First-principles data

We ran r2SCAN on Zr3O2N2F2 (space group P-3m1) and found that its formation energy is -3.04 eV/atom.
When NpPt2Si2 (space group P4/nmm) is calculated with r2SCAN, the density is 12.94 g/cm³, the energy above competing phases is -49 meV/atom, the cohesive energy is 6.03 eV/atom and the states at Fermi level is 0.62 per eV per atom.